Compound  Symmetry  Case  Theory  Remark  Result  experiment
zinc aluminum telluride (ZnAl2Te4)  Fd-3m  -  PET-MAD-S 1.6 (machine-learned potential)  -  E_f -0.5 eV atom⁻¹  -
magnesium orthogermanate (Mg2GeO4)  Fd-3m  +1% equibiaxial strain in (001)  r2SCAN  -  minimum optical phonon frequency ω_min at the Γ point (imaginary modes negative) 202.9 cm⁻¹; average high-frequency dielectric constant 3.179; direction-averaged n(0) 1.783; ne − no -0.009  unstrained Mg2GeO4 (spinel, Fd-3m): refractive index = 1.768 (at 589 nm)
Ir2Bi2SeS  P21  -  vdW-DF3-opt1  -  me* 0.33 m_0  -
Ni2 W1  Immm  -  LDA  without LO-TO splitting  ω_max(Γ) 275 cm⁻¹  -
As1 Te1  I4/mmm  -  r²SCAN-L  -  density of states within about 0.2 eV of the Fermi energy 0.371 states/eV per atom; avg. Fermi velocity vF 11.55 10⁵ m/s  -
Ag2ZnGeS3Te  Cm  -  MN15  -  calculated minimum direct band gap 2.769 eV  -
Ba1 Ge1 P2 Se8  C2/m  -  vdW-DF-cx  -  volume per atom 25 Å³ per atom  -
silicon carbide (SiC)  P3m1  (11-20) in-plane biaxial strain of +3%, no out-of-plane cell relaxation  PBEsol  -  energy relative to the unstrained structure 31.86 meV per atom; mean biaxial stress (tension positive) 15.50 GPa  -